Simulation summary

Calculations on one Cl atom replacing one Si atom 4.6 Å under the Si-terminated (111) face of NiSi2 with rev-vdW-DF2 yield a height of Cl above the clean surface's top atoms of -4.03 Å, a displacement of Cl from the lattice site of 0.58 Å, a distance from Cl to the nearest Ni of 2.34 Å, a distance from Cl to the nearest Si of 2.61 Å, a Bader charge of Cl of -0.56 e and a largest displacement of a host atom of 0.20 Å.

With rev-vdW-DF2, we obtain for NO* on Co/Si-terminated CoSi(100) (remark: this method missed its lab check on binding energies) a harmonic free energy of adsorption at 10 Pa (200 °C) of -1.34 eV, a harmonic free energy of adsorption at 10 Pa (300 °C) of -1.11 eV and a harmonic free energy of adsorption at 10 Pa (400 °C) of -0.88 eV.

Calculations on TiP-type AsHf (after r2SCAN structural relaxation) with DFT (PBEsol) yield a ballistic conductance per area (across the (0001) plane) of 0.209 ×10¹⁵ S/m², a ballistic conductance per area (across the (10-10) plane) of 0.281 ×10¹⁵ S/m², a ballistic conductance per area (across the (11-20) plane) of 0.286 ×10¹⁵ S/m² and a ballistic conductance per area (across the (10-11) plane) of 0.277 ×10¹⁵ S/m².

Calculations on *WCl5 + *SiI3 → *WCl4 + *SiClI3 on Si-terminated tetragonal-phase WSi2(112) with harmonic transition-state theory on RPBE//rev-vdW-DF2 (remark: a much lower path may exist; a reactant or product has no intact minimum; further bonds break past the saddle) yield a log10 of the forward rate constant in s⁻¹ (200 °C, per site at unit coverages) of -2.7, a log10 of the forward rate constant in s⁻¹ (300 °C, per site at unit coverages) of 0.0 and a log10 of the forward rate constant in s⁻¹ (400 °C, per site at unit coverages) of 1.9.

With rev-vdW-DF2 on r2SCAN+rVV10 geometries, we obtain for the reaction Si-O + HF → Si-F + H-O of one molecule with one Si-O bond in phosphosilicate glass with one P to eight Si (modelled as Si32P4O74) (at one 1.63 Å bond picked for a low transition state, with the attacked Si bonded to 4 O, and the leaving O to 2 Si at an angle of 127° to the bond) (remark: barely checked against measurements; the glass is a bond-switching model; probably about 0.2 eV too low, to judge by coupled cluster on molecules) a transition-state energy (relative to the free gas and the empty glass) of 0.46 eV and an activation barrier (from the molecule's lowest state beside the bond) of 0.86 eV.

Calculations on Ni_Si in diamond cubic Si (charge -1, spin 1/2, about Cs symmetry, nucleus: Si with 1 Ni at 2.23 Å and 3 Si at 2.31 to 2.40 Å, 2.23 Å from the atom with the most spin) with PBEsol on HSE06 geometries (remark: not the lowest state that a search found; the ground state is unsure) yield a net spin on the atom (in its Voronoi cell) of 0.013 electrons.

With r2SCAN meta-GGA, we obtain for an added Ni atom in a-Si3N4 (charge state q = +1, electron chemical potential at midgap, average over the cells' most stable sites) (remark: not checked against measurements; a learned potential made the glass; the guest binds to a flaw of the glass in some cells) a solution energy (against bulk Ni) of 1.36 eV and a solution energy (against a free Ni atom) of -3.23 eV.

With r2SCAN+rVV10, we obtain for polar orthorhombic (Pca21) ZrO2 with Al on 3.12% of the cation sites, Y on 3.12% of the cation sites and compensating vacancies on 1.56% of the O sites (stress-free, one quasi-random Zr30AlYO63 cell, lowest unconstrained path found for polarization reversal in 32 formula units) (remark: not checked against measurements) a switching barrier of 15.0 meV per formula unit.